DFT results

YScO2(O2) (P-1), no spin
functional: r²SCAN
computed band gap: 3.90 eV

thorium beryllium silicide (Th₂BeSi) (#160)
functional: r²SCAN
computed band gap: 0.00 eV

HgSnBi₂ intermetallic (#166)
functional: r2SCAN+rVV10
computed band gap: 0.00 eV

half-Heusler GePtTi
functional: HSE06
computed band gap: 1.63 eV